HISS gives a Si vacancy near the SiO$_{2}$-covered polar faces of 4H-SiC (0.7 Å into the 4H-SiC from interface 1, the Si face, (0001), of 4H-SiC against SiO2, at a site bonded to 3 C + 1 O) (remark: one site in one model; not converged with the cell's size; the same calculation in HSE06 missed its lab check) a (-2/-3) charge transition level above the VBM of 4H-SiC of 3.25 eV.